At the DFT (r2SCAN) level, the (0001) surface of Hf2TlC (space group P63/mmc) (ending in Tl over Hf) shows a work function of 4.33 eV.